Task: estimate the ωB97M-V//r²SCAN+rVV10 result for HfCl4 adsorbed on a-SiO2 with 4.1 F/nm² (1.45 nm² cell) (remark: not checked against measurements; one patch of a glass that a learned potential made; the slab has a lower form).
Answer: molecular adsorption energy (negative if bound) -0.67 eV

Q: What does optB88-vdW//r²SCAN+rVV10 give for RuO4 adsorbed on a full inhibitor layer of isopropanol (bound by iPrOH → C3H7O* + ½ H2; 3.8 per nm²) on pristine Ru(0001) (1.57 nm² cell) (remark: not checked against measurements; the inhibitors move aside, over an unknown barrier)?
A: The molecular adsorption energy (negative if bound) is -4.17 eV.

Task: estimate the ωB97M-V//r²SCAN+rVV10 result for (cyclopentadienyl)tris(dimethylamido)hafnium adsorbed on a full inhibitor layer of acetylacetone (enol) (bound by Hacac + OH* → C5H7O2* + H2O; 3.3 per nm²), less one molecule per cell, on amorphous HfO2 with 6.7 OH per nm² (1.19 nm² cell) (remark: not checked against measurements; one patch of a glass that a learned potential made).
Answer: molecular adsorption energy (negative if bound) -0.83 eV

Q: What does ωB97M-V//r²SCAN+rVV10 give for GeCl4 adsorbed on a-Si3N4 with 4.3 NH2/nm² and 4.3 NH/nm² (1.16 nm² cell) (remark: not checked against measurements; includes a surface proton's move; one patch of a glass that a learned potential made; the slab has a lower form)?
A: The molecular adsorption energy (negative if bound) is -1.13 eV.

Task: estimate the rev-vdW-DF2//r²SCAN+rVV10 result for BCl3 adsorbed on Cl-terminated Si(100)-(2×1), one Cl per surface dimer atom (1.18 nm² cell) (remark: not checked against measurements).
Answer: molecular adsorption energy (negative if bound) -0.23 eV

Task: estimate the r²SCAN+rVV10 result for MoOCl4 adsorbed on a full inhibitor layer of butylphosphonic acid (bound by BuPO3H2 → PC4H10O3* + ½ H2; 5.6 per nm²) on pristine TiN(100) (1.78 nm² cell) (remark: not checked against measurements; the adsorbed precursor is ionized, so this holds only at about one per cell).
Answer: molecular adsorption energy (negative if bound) -1.49 eV

Q: What does optB88-vdW//r²SCAN+rVV10 give for tetrakis(dimethylamido)hafnium adsorbed on a full inhibitor layer of pivalic acid (bound by tBuCOOH → C5H9O2* + ½ H2; 3.4 per nm²), less one molecule per cell, on bare Cu(111) (1.48 nm² cell) (remark: not checked against measurements; the inhibitors move aside, over an unknown barrier)?
A: The molecular adsorption energy (negative if bound) is -1.32 eV.

Q: What does optB88-vdW//r²SCAN+rVV10 give for dicarbonyl(methylcyclopentadienyl)(nitrosyl)molybdenum adsorbed on a full inhibitor layer of acetylacetone (enol) (bound by Hacac → C5H7O2* + ½ H2; 3.3 per nm²) on pristine Mo(110) (1.54 nm² cell) (remark: not checked against measurements)?
A: The molecular adsorption energy (negative if bound) is -0.77 eV.